DFT results

compound, symmetry, case, method, computed smallest direct gap [eV], experimental value
rhombohedral ordered Cd0.25Zn0.75S0.75Se0.25, R3m, "-1.5% strain along the [0001] axis, no transverse cell relaxation", HSE06@PBE, 2.572, -
orthorhombic ordered Ge0.125Si0.875, Amm2, -, GFN1-xTB (tight binding), 0.414, -
InGa3Te4, P3m1, -, r2SCAN+D3(BJ), 0.787, -
monoclinic Sc3Al2BN6, C2/m, -, DFT-HSE06, 1.187, -
zinc-blende AlAs, F-43m, -, DFT-r2SCAN, 2.637, "smallest direct gap = 2.95 eV (zincblende, 300 K)"
monoclinic ordered CdIn0.5Al1.5O4, Cm, (001)-plane biaxial strain: +4.5%, HSE06@PBE, 2.447, -
orthorhombic ordered Cd0.5Zn0.5SnO2, Imm2, -, HSE06@PBE, 1.500, -
B1 PbSe, -, -, DFT-r2SCAN, 0.672, "smallest direct gap = 0.29 eV (rocksalt, 300 K, direct)"